DFT results

formula & space group & system & method & remark & result \\
\hline
hexagonal ZrCu$_2$Ga & P6$_3$/mmc, no. 194 & - & r2SCAN-L & - & electronic DOS in a window of about ±0.2 eV centered on the Fermi energy 0.456 states/eV per atom \\
TiNb3S4Se4 & P3m1 & at 1.5 GPa & PBEsol+DMFT & - & largest long-lived d-shell local moment in the paramagnetic state 0.265 μB; highest instantaneous on-site magnetic moment of the d electrons 1.702 μB; quasiparticle mass enhancement 1.179 \\
tetragonal Ti$_4$CoCu$_8$Al$_3$ & P4/mmm, no. 123 & under biaxial strain of +0.8% in the (001) plane & HSE06 hybrid DFT & doubtful: the cells may be in different spin or electronic states, so their differences needn't come from the stated change & electronic DOS in a window of about ±0.4 eV centered on the Fermi energy 0.382 states/eV per atom; spin polarization near the Fermi level 9.70 %; maximum local spin moment 2.096 μB \\
orthorhombic Hf$_2$FeSi & Cmcm, no. 63 & - & HSE06 hybrid DFT & doubtful: it relaxed to a cell whose proportions differ from the given one's by over 8% & electronic DOS in a window of about ±0.2 eV centered on the Fermi energy 0.348 states/eV per atom; spin polarization near the Fermi level 7.11 %; maximum local spin moment 2.450 μB \\
orthorhombic Sr$_3$ZnO$_4$ & Amm2, no. 38 & - & DFT (PBEsol) & without LO-TO splitting & top zone-centre optical mode 497 1/cm \\
trigonal Mo$_2$CrTiN$_4$ & P$\bar{3}$m1, no. 164 & - & MACE-MPA-0 (machine-learned potential) & without LO-TO splitting & top zone-centre optical mode 577 1/cm \\
WC-type RuB & - & under uniaxial strain of -0.8% in the [11$\bar{2}$0] direction & HSE06 hybrid DFT & - & electronic DOS in a window of about ±0.2 eV centered on the Fermi energy 0.187 states/eV per atom; mean carrier speed at the Fermi energy 9.568 10⁵ m/s \\
monoclinic Pd$_2$PSb$_2$Cl & P2$_1$, no. 4 & - & DFT (PBEsol) & - & calculated bandgap 0.00 eV \\
trigonal Cd$_5$HgSSe$_5$ & P3m1, no. 156 & - & HSE06 hybrid DFT & - & onset of the high-absorption region (α ≥ 10/μm) 2.786 eV; optical reflectivity at a wavelength of 589 nm 20.33 %; real part of the complex refractive index at 589 nm 2.617; k (589 nm) 0.237; real part of the complex refractive index at 193 nm 2.027; k (193 nm) 0.972 \\
cubic BaSrAgBi & F$\bar{4}$3m, no. 216 & +2% (111) biaxial strain, out-of-plane dimension fixed & AM05 & - & ΔE vs. the undeformed cell 6.105 meV per atom; ⟨σ$_∥$⟩ (tension positive) 1.395 GPa \\
tetragonal LuTaN$_2$O & P4mm, no. 99 & pressure: 10 GPa & HSE06 hybrid DFT & - & B$_0$ 188 GPa \\
hexagonal TaNi$_3$ & P6$_3$/mmc, no. 194 & - & r2SCAN meta-GGA & - & calculated bandgap 0.00 eV \\